Calculated properties

| compound | space group | system | method | remark | surface energy [J/m²] |
|---|---|---|---|---|---|
| Heusler YPd$_2$Sn | - | (110) face, 4.7 Å thick film | mBEEF | doubtful: it includes the strain energy of another functional's geometry | 0.89 |
| tetragonal TiNi$_3$Al$_4$ | I4/mmm | (100) face, 5.8 Å thick film | HSEsol | doubtful: it includes the strain energy of another functional's geometry | 1.97 |
| orthorhombic V$_4$Pd | Fmmm | (010) face, 6.4 Å thick film | r2SCAN+D3(BJ)-ATM | - | 2.68 |
| monoclinic Ca$_2$GaAl$_2$ | C2/m | (010) face, 6.7 Å thick film | PET-OMat-S (machine-learned potential) | - | 0.78 |
| hexagonal BaCu$_2$Al | P6$_3$/mmc | (10$\bar{1}$0) face, 7.4 Å thick film | DFT (r2SCAN) | - | 1.10 |
| rhombohedral CaLaAsSe | R3m | (11$\bar{2}$0) face, 10.7 Å thick film | SevenNet-l3i5 (machine-learned potential) | - | 0.89 |
| tetragonal RuNi$_2$Cu | P4/mmm | (110) face, 3.6 Å thick film | DFT (r2SCAN) | - | 2.42 |
| Co3Cu | R-3m | (11-20) surface, 3.7 Å film | DFT (PBEsol) | - | 2.65 |